formula & space group & method & bulk modulus B [GPa] \\
\hline
monoclinic HfSc$_{8}$Zr$_{2}$ & C2/m, monoclinic & r2SCAN meta-GGA & 59 \\